Calculated properties

We ran LDA on monoclinic WTi₅C₆ in C2/m, No. 12 and found that its shortest interatomic distance is 2.119 angstrom.
When monoclinic In₄P₂AsSb in Cm, No. 8 is calculated with PBE, the shortest interatomic distance is 2.561 angstrom.
We ran PBEsol on monoclinic InTe (indium monotelluride) in C2/m, No. 12 and found that its shortest interatomic distance is 2.824 angstrom.
We ran PBEsol on monoclinic MgGeO₃ (magnesium metagermanate) in C2/m, No. 12 and found that its shortest interatomic distance is 1.738 angstrom.
We ran PBEsol on monoclinic CoNi₂ in C2/m, No. 12 and found that its shortest interatomic distance is 2.407 angstrom.
We ran PBEsol on monoclinic InGa₃P₂As₂ in Cm, No. 8 and found that its shortest interatomic distance is 2.351 angstrom.
When TaW in P2/m is calculated with PBE, the shortest interatomic distance is 2.713 angstrom.
We ran PBEsol on monoclinic Ba₂LaTaO₆ in C2/m, No. 12 and found that its shortest interatomic distance is 2.000 angstrom.
When monoclinic V₂SbTeS in P2₁/m, No. 11 is calculated with PBEsol, the shortest interatomic distance is 2.275 angstrom.
When monoclinic Ni₂GeSi in P2₁/m, No. 11 is calculated with PBEsol, the shortest interatomic distance is 2.263 angstrom.
When Co3PdGe4 in C2/m is calculated with PBE, the shortest interatomic distance is 2.390 angstrom.
When the (001) surface plane of cubic NaBiF₆ (sodium hexafluorobismuthate) in Fm3̄m, No. 225 (4.3 Å thick) is calculated with r²SCAN (remark: doubtful), the shortest interatomic distance is 1.982 angstrom.